Simulation summary

Ca2N2S (No. 15) by SevenNet-0 (machine-learned potential) (remark: doubtful) → Hill-averaged shear modulus G_H 33.56 GPa, Young's modulus (Voigt–Reuss–Hill average) 86.97 GPa, ν_H 0.296, isotropic aggregate V_P 6.610 km s⁻¹, transverse wave speed c_T in a polycrystalline solid 3.560 km s⁻¹, Debye temperature derived from elastic moduli 455.0 K
Pb3Cd2Se5 (No. 166) by MACE-MPA-0 (machine-learned potential) → Hill-averaged shear modulus G_H 18.72 GPa, Young's modulus (Voigt–Reuss–Hill average) 49.78 GPa, elastic stiffness c11 71.20 GPa, elastic stiffness c12 38.38 GPa, elastic stiffness c13 36.82 GPa, elastic stiffness c33 71.80 GPa
CoCu4Al5 (C2/m) by MACE-MPA-0 (machine-learned potential) → Hill-averaged shear modulus G_H 63.93 GPa, Young's modulus (Voigt–Reuss–Hill average) 163.8 GPa, ν_H 0.281, isotropic aggregate V_P 6.223 km s⁻¹, transverse wave speed c_T in a polycrystalline solid 3.434 km s⁻¹, Debye temperature derived from elastic moduli 475.9 K
AlGaN2 (No. 164) by PBEsol → Hill-averaged shear modulus G_H 182.7 GPa, Young's modulus (Voigt–Reuss–Hill average) 440.0 GPa, elastic stiffness c11 541.1 GPa, elastic stiffness c12 124.3 GPa, elastic stiffness c13 77.10 GPa